Task: estimate the PBEsol+DMFT result for TaFeNi2O6 (R3).
Answer: largest screened d-shell local moment in the paramagnetic phase 4.738 μ_B and max. instantaneous d moment 4.763 μ_B

Q: What does PBEsol+DMFT give for TiSn2Te6 (R-3)?
A: The largest screened d-shell local moment in the paramagnetic phase is 0.157 μ_B, the max. instantaneous d moment is 1.552 μ_B and the effective mass enhancement is 1.046.

Q: What does PBEsol+DMFT give for Fe6BSi2 (P-62m)?
A: The largest screened d-shell local moment in the paramagnetic phase is 1.529 μ_B, the max. instantaneous d moment is 2.143 μ_B and the effective mass enhancement is 3.478.

Q: What does PBEsol+DMFT give for Pt8Rh (I4/mmm)?
A: The largest screened d-shell local moment in the paramagnetic phase is 0.324 μ_B, the max. instantaneous d moment is 1.315 μ_B and the effective mass enhancement is 1.065.

Q: What does PBEsol+DMFT give for MnPt9Au2 (P4/mmm) (-0.75% biaxial strain in the (100) plane)?
A: The largest screened d-shell local moment in the paramagnetic phase is 4.005 μ_B and the max. instantaneous d moment is 4.109 μ_B.

Task: estimate the PBEsol+DMFT result for RuLiCs2C6N6 (Fm-3m).
Answer: largest screened d-shell local moment in the paramagnetic phase 0.747 μ_B and max. instantaneous d moment 1.522 μ_B

Q: What does PBEsol+DMFT give for MoHf2Se3Te3 (P3m1)?
A: The largest screened d-shell local moment in the paramagnetic phase is 0.544 μ_B, the max. instantaneous d moment is 1.985 μ_B and the effective mass enhancement is 1.207.

Q: What does PBEsol+DMFT give for Pt2VSe3Te3 (P31m)?
A: The largest screened d-shell local moment in the paramagnetic phase is 1.764 μ_B, the max. instantaneous d moment is 2.370 μ_B and the effective mass enhancement is 2.692.

Q: What does PBEsol+DMFT give for PdSc5Ge4 (P4/mmm)?
A: The largest screened d-shell local moment in the paramagnetic phase is 0.000 μ_B, the max. instantaneous d moment is 0.742 μ_B and the effective mass enhancement is 1.001.

Q: What does PBEsol+DMFT give for Al2CrTa3C2 (P3m1) (+1% biaxial strain in the (0001) plane)?
A: The largest screened d-shell local moment in the paramagnetic phase is 0.404 μ_B, the max. instantaneous d moment is 2.002 μ_B and the effective mass enhancement is 1.191.

Q: What does PBEsol+DMFT give for Ag5V (P2/m)?
A: The largest screened d-shell local moment in the paramagnetic phase is 3.513 μ_B and the max. instantaneous d moment is 3.642 μ_B.

Q: What does PBEsol+DMFT give for CrMnNi6 (P4/mmm)?
A: The largest screened d-shell local moment in the paramagnetic phase is 3.512 μ_B and the max. instantaneous d moment is 3.669 μ_B.